Simulation summary

compound & symmetry & case & functional & result & observed \\
\hline
SnS2 & Fd-3m, cubic & at a pressure of 1 GPa & DFT-r2SCAN & theoretical smallest direct gap 1.598 eV & SnS2 (CdI2 type, P-3m1) at ambient pressure: smallest direct gap = 2.88 eV (single crystal, forbidden direct transitions, optical absorption) \\
Sc2CoGa & P4/mmm, tetragonal & - & DFT-r2SCAN & elastic constant C12 59.77 GPa; elastic constant C13 74.53 GPa; elastic constant C33 117.8 GPa; elastic constant C44 79.34 GPa; largest spin moment on one atom 1.477 μB; orbital moment of the most magnetic element 0.044 μB & - \\
ordered MgSe0.125Te0.875 & Fmm2, orthorhombic & biaxially strained by -1.5% in the (100) plane & DFT-PBEsol & theoretical band gap 2.2 eV & - \\
ScF3 & P6_3/mmc, hexagonal & - & DFT-PBEsol & theoretical smallest direct gap 5.160 eV & - \\